First-principles data

## RbIn2Sn2Br7 [Imm2]
r2SCAN+rVV10 results
average volume per atom: 36.7 Å3/atom

## NbPd₁₄Ag [P4/mmm]
r2SCAN meta-GGA results
NN Nb–Pd separation: 2.72 Å
d_NN(Pd–Pd): 2.75 Å
NN Pd–Ag separation: 2.77 Å